r2SCAN run on indium(III) phosphide, P_In–P_In, charge +2, Cs symmetry, local vibrational mode: the 4th highest of 12 found about its light atoms, shared by the defect's P and P (remark: the defect has a further local mode, which wasn't calculated; further local modes may be missing; may depend on the cell's size and k-points) finished: share of the mode's kinetic energy on the defect's P with the shorter distance to its nearest P = 0.44, fractional contribution to the mode's kinetic energy from one P neighbor 2.28 Å from the defect P (top contributor of 2 such neighbors) = 0.12, fraction of the mode's kinetic energy on the defect P whose nearest-P distance is the longer = 0.12, fractional contribution to the mode kinetic energy from the lesser contributor of 2 phosphorus atoms 2.28 Å from the defect's phosphorus = 0.12, fractional contribution to the mode's kinetic energy from one P neighbor 2.29 Å from the defect P (top contributor of 2 such neighbors) = 0.04, fractional contribution to the mode kinetic energy from the lesser contributor of 2 phosphorus atoms 2.29 Å from the defect's phosphorus = 0.04
r2SCAN run on ordered Hf0.5Zr0.5O2 [Pc, no. 7], O_i–O_i, polar orthorhombic phase, Hf and Zr in alternate (001) planes, charge +2, at a 3-fold site of O, C1 symmetry, local vibrational mode: the highest of 3, mainly a stretch of O-O (remark: the structure may be metastable in r2SCAN) finished: share of the mode's kinetic energy (on the O with the shortest nearest-neighbour distance of the defect's 3) = 0.54, mode kinetic energy fraction on O at 1.46 Å from the defect's O = 0.44
r2SCAN run on 2H-tungsten diselenide, Mo_W–H_i, 2H polytype, at the measured lattice, charge 0, C2v symmetry, local vibrational mode: the 3rd highest of 3 finished: mode kinetic energy fraction on the defect H = 0.99, vibration angle of the defect's H atom with respect to the c-axis = 1 °
r2SCAN run on aluminum nitride, Ti_Al–H_i, charge -1, Cs symmetry, local vibrational mode: the 3rd highest of 3 finished: mode kinetic energy fraction on the defect H = 0.95, vibration angle of the defect's H atom with respect to the c-axis = 10 °
r2SCAN run on bixbyite indium(III) oxide, Si_In–v_In, charge -2, C1 symmetry, local vibrational mode: the 3rd highest of 4 finished: mode kinetic energy fraction on the defect Si = 0.35, fraction of the mode's kinetic energy on an O atom 1.68 Å from the defect's Si (largest fraction among 3 such atoms) = 0.30, fractional contribution to the mode's kinetic energy from the 2nd largest contributor of 3 oxygen atoms 1.68 Å from the defect's silicon = 0.18, kinetic energy distribution (KED) fraction for the 3rd most contributing of 3 O atoms located 1.68 Å from the defect Si = 0.11, angle between ⟨111⟩ and the displacement of the defect Si atom = 21 °
r2SCAN run on gallium(III) nitride, Li_Ga–Mn_Ga, charge 0, Cs symmetry, local vibrational mode: the 3rd highest of 7, mostly of atoms other than the defect's Li, in a phonon gap finished: kinetic energy fraction of the mode localized on a N atom near the defect = 0.27, normalized kinetic energy distribution (KED) weight in the mode for a neighboring N atom 2.00 Å away from the defect's Li = 0.23, mode kinetic energy fraction on N at 1.99 Å from the defect Li atom (higher value of 2 such neighbors) = 0.10, mode kinetic energy fraction on N at 1.99 Å from the defect Li atom (lower value of 2 such neighbors) = 0.10, mode kinetic energy fraction on the defect Li = 0.04
r2SCAN run on α-aluminum oxide [R-3c, no. 167], Ga_Al–N_O, charge +3, C1 symmetry, local vibrational mode: the only one (remark: may lie within the host's longitudinal optical band) finished: mode kinetic energy fraction on the defect N = 0.56, normalized kinetic energy distribution (KED) weight in the mode for a neighboring O atom 1.48 Å away from the defect's N = 0.20, normalized kinetic energy distribution (KED) weight in the mode for a neighboring O atom 1.51 Å away from the defect's N = 0.10, vibration angle of the defect's N atom with respect to the c-axis = 16 °
r2SCAN run on 2H-molybdenum disulphide, N_S–v_S, 2H polytype, at the measured lattice, charge 0, Cs but nearly C3v symmetry, local vibrational mode: the highest of 3 finished: mode kinetic energy fraction on the defect N = 0.93, greater of the fractional contributions to the mode kinetic energy from the 2 Mo neighbours 1.93 Å away from the N of the defect = 0.04, lower of the kinetic energy distribution (KED) fractions for the 2 molybdenum atoms 1.93 Å from the defect's nitrogen = 0.03, vibration angle of the defect's N atom with respect to the c-axis = 90 °
r2SCAN run on orthorhombic hafnia [Pca21, no. 29], Sc_Hf–Si_Hf, charge -2, C1 symmetry, local vibrational mode: the only one, mainly a stretch of O-Si (remark: may lie within the host's longitudinal optical band) finished: normalized kinetic energy distribution (KED) weight in the mode for a neighboring O atom 1.68 Å away from the defect's Si = 0.62, mode kinetic energy fraction on the defect Si = 0.19
r2SCAN run on alpha-quartz germania [P3121, no. 152], N_O–H_i, charge 0, C1 symmetry, local vibrational mode: the highest of 3, mainly a stretch of N-H finished: mode kinetic energy fraction on the defect H = 0.94, mode kinetic energy fraction on the defect N = 0.07, vibration angle of the defect's H atom with respect to the c-axis = 83 °
r2SCAN run on magnesia, Li_Mg–H_i, charge 0, Cs symmetry, local vibrational mode: the 2nd highest of 2, a bend or wag of H across its bond to O finished: mode kinetic energy fraction on the defect H = 0.91, mode kinetic energy fraction on the defect Li = 0.05, angle between ⟨110⟩ and the displacement of the defect H atom = 20 °
r2SCAN run on cubic calcium fluoride [Fm-3m, no. 225], H_i defect, charge -1, Oh symmetry, local vibrational mode: the only one, 3-fold degenerate finished: mode kinetic energy fraction on the defect H = 0.95
r2SCAN run on zircon (ZrSiO4), P_Si–v_Si, charge -3, Cs symmetry, local vibrational mode: the only one (remark: may lie within the host's longitudinal optical band) finished: mode kinetic energy fraction on the defect P = 0.30, fraction of the mode's kinetic energy on an O atom 1.53 Å from the defect's P (largest fraction among 3 such atoms) = 0.14, fractional contribution to the mode's kinetic energy from the 2nd largest contributor of 3 oxygen atoms 1.53 Å from the defect's phosphorus = 0.12, kinetic energy distribution (KED) fraction for the 3rd most contributing of 3 O atoms located 1.53 Å from the defect P = 0.12, normalized kinetic energy distribution (KED) weight in the mode for a neighboring O atom 1.54 Å away from the defect's P = 0.07, vibration angle of the defect's P atom with respect to the c-axis = 6 °
r2SCAN run on wurtzite BeO [P63mc], B on Be's site next to F on O's site, charge -2, C1 symmetry, local vibrational mode: the only one, mainly a stretch of O-B (remark: may lie within the host's longitudinal optical band) finished: mode kinetic energy fraction on the defect B = 0.23, normalized kinetic energy distribution (KED) weight in the mode for a neighboring O atom 1.46 Å away from the defect's B = 0.16, kinetic energy fraction of the mode localized on a Be atom near the defect = 0.09, vibration angle of the defect's B atom with respect to the c-axis = 39 °
r2SCAN run on zinc(II) oxide, Al_Zn–Li_Zn, charge 0, Cs symmetry, local vibrational mode: the 2nd highest of 10 finished: mode kinetic energy fraction on the defect Al = 0.39, normalized kinetic energy distribution (KED) weight in the mode for a neighboring O atom 1.79 Å away from the defect's Al = 0.28, normalized kinetic energy distribution (KED) weight in the mode for a neighboring O atom 1.80 Å away from the defect's Al = 0.26, vibration angle of the defect's Al atom with respect to the c-axis = 90 °
r2SCAN run on gallium antimonide, Be_Ga–H_i, charge 0, C3v symmetry, local vibrational mode: the 2nd highest of 4, 2-fold degenerate (remark: less sure, as it changed much with one k-point) finished: mode kinetic energy fraction on the defect Be = 0.94
r2SCAN run on gallium(III) arsenide, Se_As–Si_As, charge 0, Cs symmetry, local vibrational mode: the 2nd highest of 3 finished: mode kinetic energy fraction on the defect Si = 0.79, greater of the fractional contributions to the mode kinetic energy from the 2 Ga neighbours 2.37 Å away from the Si of the defect = 0.10, lower of the kinetic energy distribution (KED) fractions for the 2 gallium atoms 2.37 Å from the defect's silicon = 0.10, angle between ⟨110⟩ and the displacement of the defect Si atom = 1 °
r2SCAN run on cubic carbon [Fd-3m, no. 227], B_C–C_i, charge 0, C1 but nearly Cs symmetry, local vibrational mode: the 2nd highest of 2, mainly a stretch of C-C finished: fractional contribution to the mode kinetic energy from one C neighbor 1.35 Å from the defect's C = 0.50, fractional contribution to the mode kinetic energy from one C neighbor 1.25 Å from the defect's C = 0.22, mode kinetic energy fraction on the defect C = 0.21, angle between ⟨110⟩ and the displacement of the defect C atom = 14 °
r2SCAN run on m-zirconium dioxide, N_O–Y_Zr, charge +4, at a 3-fold site of O, C1 symmetry, local vibrational mode: the 2nd highest of 3, mainly a stretch of O-N (remark: the structure may be metastable in r2SCAN) finished: mode kinetic energy fraction on the defect N = 0.62, normalized kinetic energy distribution (KED) weight in the mode for a neighboring O atom 1.27 Å away from the defect's N = 0.35
r2SCAN run on cubic boron arsenide, As_B–C_As, charge -1, C3v symmetry, local vibrational mode: the highest of 4, 2-fold degenerate (remark: the cell may be too small; may depend on the cell's size and k-points) finished: mode kinetic energy fraction on the defect C = 0.59, kinetic energy fraction of the mode localised on the largest contributor of the 3 B neighbours at 1.64 Å from the defect C = 0.13, fraction of the mode's kinetic energy on a B atom 1.64 Å from the defect's C atom (2nd largest fraction among 3 such atoms) = 0.13, mode KE fraction on one B at 1.64 Å from defect C (3rd highest of 3 values) = 0.13
r2SCAN run on rhombohedral LaAlO3 [R-3c], N on O's site next to Si on Al's site, charge +4, C1 symmetry, local vibrational mode: the 2nd highest of 5 found about its light atoms finished: mode kinetic energy fraction on the defect Si = 0.37, fraction of the mode's kinetic energy on an O atom 1.60 Å from the defect's Si (largest fraction among 3 such atoms) = 0.26, fractional contribution to the mode's kinetic energy from the 2nd largest contributor of 3 oxygen atoms 1.60 Å from the defect's silicon = 0.24, kinetic energy distribution (KED) fraction for the 3rd most contributing of 3 O atoms located 1.60 Å from the defect Si = 0.10, vibration angle of the defect's Si atom with respect to the c-axis = 75 °
r2SCAN run on gallium(III) phosphide, N_P–H_i, charge 0, C3v symmetry, local vibrational mode: the 2nd highest of 4, a bend or wag of H across its bond to N, 2-fold degenerate finished: mode kinetic energy fraction on the defect H = 0.95, mode kinetic energy fraction on the defect N = 0.05
r2SCAN run on zinc telluride, v_Te–H_i, charge +1, C2v symmetry, local vibrational mode: the 4th highest of 4 found about its light atoms, mostly of atoms other than the defect's H, in a phonon gap finished: greater of the fractional contributions to the mode kinetic energy from the 2 Zn neighbours 1.79 Å away from the H of the defect = 0.18, lower of the kinetic energy distribution (KED) fractions for the 2 zinc atoms 1.79 Å from the defect's hydrogen = 0.17
r2SCAN run on germanium, C_Ge–Si_Ge, at the measured lattice, charge 0, C3v symmetry, local vibrational mode: the 3rd highest of 4, 2-fold degenerate finished: mode kinetic energy fraction on the defect Si = 0.75, kinetic energy fraction of the mode localised on the largest contributor of the 3 Ge neighbours at 2.47 Å from the defect Si = 0.06, fraction of the mode's kinetic energy on a Ge atom 2.47 Å from the defect's Si atom (2nd largest fraction among 3 such atoms) = 0.06, mode KE fraction on one Ge at 2.47 Å from defect Si (3rd highest of 3 values) = 0.06, mode kinetic energy fraction on the defect C = 0.05
r2SCAN run on cubic yttria, Al_Y–F_O, charge -1, C1 symmetry, local vibrational mode: the 2nd highest of 2 (remark: the structure may be metastable in r2SCAN; may lie within the host's longitudinal optical band) finished: normalized kinetic energy distribution (KED) weight in the mode for a neighboring O atom 1.82 Å away from the defect's Al = 0.31, mode kinetic energy fraction on the defect Al = 0.20, normalized kinetic energy distribution (KED) weight in the mode for a neighboring O atom 1.83 Å away from the defect's Al = 0.09, kinetic energy fraction of the mode localized on an O atom near the defect = 0.07, normalized kinetic energy distribution (KED) weight in the mode for a neighboring O atom 1.86 Å away from the defect's Al = 0.06, angle between ⟨110⟩ and the displacement of the defect Al atom = 18 °
r2SCAN run on 2H-tungsten disulphide, Mo_W–H_i, 2H polytype, at the measured lattice, charge -1, Cs symmetry, local vibrational mode: the highest of 4, mainly a stretch of S-H finished: mode kinetic energy fraction on the defect H = 0.98, normalized kinetic energy distribution (KED) weight in the mode for a neighboring S atom 1.45 Å away from the defect's H = 0.02, vibration angle of the defect's H atom with respect to the c-axis = 52 °
r2SCAN run on 3C-silicon carbide, C_Si–H_i, 3C polytype, charge 0, C3v symmetry, local vibrational mode: the 5th highest of 5, mostly of atoms other than the defect's H and C, in a phonon gap finished: fractional contribution to the mode kinetic energy from a C neighbour 1.10 Å away from the H of the defect = 0.51, squared amplitude of the normalised mass-weighted eigenvector on a nearby Si atom (highest value among 3 such atoms) = 0.07, mode kinetic energy fraction on the 2nd-largest contributor of 3 nearby Si atoms = 0.06, fractional contribution of a nearby silicon atom to the kinetic energy of the mode (3rd highest of 3 such contributions) = 0.06, mode kinetic energy fraction on the defect C = 0.04, mode kinetic energy fraction on the defect H = 0.04